Computed values

With r2SCAN, we obtain for Ti2AlN MAX phase (uniaxial strain ∥ [0001]: +1.6%) a mean transverse strain of -0.347 %.
With r2SCAN, we obtain for In5AlP5Sb in P3m1 (-1% uniaxial strain along [1-100]) a mean transverse strain of 0.297 %.
Calculations on AlSiO3 in No. 162 (uniaxial strain ∥ [1-100]: -1%) with HSE06 yield a mean transverse strain of 0.234 %.
With r2SCAN, we obtain for PdAu2In in No. 156 (uniaxial strain ∥ [11-20]: -2.25%) a mean transverse strain of 1.166 %.
Calculations on CuPN2 in No. 122 (uniaxial strain ∥ [001]: -1.6%) with HSE06 yield a mean transverse strain of 0.631 %.
Calculations on TiPdGe in P-62m (+1.6% uniaxial strain along [0001]) with r2SCAN yield a mean transverse strain of -0.578 %.
With HSE06, we obtain for ZnIn2GeO6 in No. 146 (uniaxial strain ∥ [0001]: -1.6%) a mean transverse strain of 0.264 %.
Calculations on FeB in No. 187 (uniaxial strain ∥ [1-100]: +0.75%) with r2SCAN yield a mean transverse strain of -0.181 %.
Calculations on HfSn4Se10 in No. 164 (uniaxial strain ∥ [1-100]: -1.5%) with HSE06+D3 yield a mean transverse strain of 0.406 %.
With r2SCAN, we obtain for NiAgGa4 in No. 123 (uniaxial strain ∥ [001]: -3%) a mean transverse strain of 1.250 %.
Calculations on RaAgSF in No. 129 (uniaxial strain ∥ [001]: -1.5%) with HSE06 yield a mean transverse strain of 0.512 %.
With r²SCAN+rVV10, we obtain for NiPtO4 in No. 164 (uniaxial strain ∥ [0001]: -2%) a mean transverse strain of 0.175 %.